{"formula": "alpha-cristobalite SiO2 (101) surface, single silanol coverage 4.9 /nm²", "case": "reaction O-H* + SiMe3(NMe2) + NH3 → O-SiMe3* + HNMe2 + NH3 (first ligand exchange), surface cell area 1.63 nm²", "xc": "ωB97M-V//r2SCAN+rVV10", "remark": "r2SCAN+rVV10 missed its lab check on barriers; the saddle covers only part of the step", "activation barrier relative to the adsorbed state [eV]": 0.75, "transition-state energy relative to the separated reactants [eV]": -0.79, "reverse reaction barrier relative to the adsorbed product state [eV]": 1.31, "overall reaction barrier, maximum energy rise from any state to a subsequent state, including product desorption [eV]": 1.19}
{"formula": "(110)-oriented silicon terminated with one hydrogen per topmost surface atom", "case": "reaction Si-H* + BCl3 → Si-BCl2* + HCl, 1.25 nm² surface unit cell", "xc": "r2SCAN+rVV10", "remark": "this method missed its lab check on barriers", "activation energy from the adsorbed state [eV]": 1.92, "transition-state energy relative to the separated reactants [eV]": 1.65}